Computed values

crystal, symmetry, experiment, method, formation energy per atom [eV/atom]
cubic FeGe, -, -, HSE, 0.12
TlGaTe2, "I4/mcm, No. 140", -, HSE, -0.46
Sr2SnSe5, P21212, -, PBE+D3, -1.23
La3LuSe6, "Pnnm, No. 58", -, BLYP, -2.04
scheelite-type SrMoO4, I41/a, formation enthalpy -1559 kJ/mol (tetragonal), r2SCANh, -2.75
ferberite (FeWO4), -, formation enthalpy -1155 kJ/mol (298 K), revTPSS, -1.73
CrB-type ScSi, Cmcm, -, rev-vdW-DF2, -0.86
W10O29, "P2/m, No. 10", formation enthalpy -16200 kJ/mol for W20O58 (monoclinic), r2SCAN+D4, -2.33